First-principles data

Calculations on the Hᵢ defect in Ca₅Ga₆O₁₄ in Cmc2₁ with the study of a defect (r²SCAN, against HSE06's band edges) yield a defect's formation energy in mid-gap, under the growth that favours it of -0.05 eV.

With RPBE, we obtain for SrZn₁₁ in I4₁/amd (remark: −0.33 eV and −0.42 eV on other faces) an adsorption energy of CO by RPBE of -0.20 eV.

Calculations on the zinc-blende Sn₀.₅Ge₀.₅(210) surface with RPBE yield a surface energy of 0.60 J/m².

With r²SCAN, we obtain for the neutral Va(N) defect in La₆Ge₃N₂ in I4/mmm (at the N-rich extreme) a formation energy of 3.10 eV.

Calculations on Ba₂HfO₄ in I4/mmm with HSE06 yield a theoretical least direct gap of 5.05 eV.

With r²SCAN, we obtain for HfPtSi in Pnma a density of 13.90 g/cm³, an energy above competing phases of -97 meV/atom, a cohesive energy of 6.73 eV/atom and a states at Fermi level of 0.07 per eV per atom.

With r²SCAN+rVV10, we obtain for the (211) surface of chalcopyrite AgInS2 in I-42d a surface energy of 0.68 J/m².

Calculations on Ni₃Zn₂₂ in C2/m with r²SCAN yield a shear modulus of 59 GPa and a Young's modulus of 151 GPa.